First-principles data

one N atom replacing one O atom in a-InGaZnO4 cooled at a rate of 3 K ps⁻¹, at an O site originally bonded to Zn at 1.97 Å, In at 2.10 Å, In at 2.27 Å, In at 2.45 Å by HSE06 (remark: a learned potential made the glass; not checked against measurements, and a related check on crystals missed; a single hole may be bound too weakly; one site in one model) -> donor ionization energy (0/+1) 0.89 eV, charge-state transition level (-1/0) under the CBM 0.73 eV, charge-state transition level (0/+1) referenced to the VBM 1.67 eV, acceptor ionization energy (-1/0) 1.82 eV